Simulation summary

- Cr2AcYO8 (F222): r2SCAN+U magnetisation 0.13 T
- YMnPd6 (P4/mmm): r²SCAN mean Bader basin volume (Y) 13.0 Å³, mean Bader basin volume (Mn) 11.1 Å³, mean Bader basin volume (Pd) 17.4 Å³
- AgAuTeS3 (P21/m): r²SCAN colour CIELAB (L*) 66, colour CIELAB (a*) 0.00, colour CIELAB (b*) -2, colour CIELAB (C*) 3
- Li2BeSiO4 (Pc): r²SCAN gap slope with pressure 66.9 meV/GPa, calculated gap slope with log volume -7.74 eV, calculated least direct gap slope with log volume -8.15 eV, hydrostatic bulk modulus 116 GPa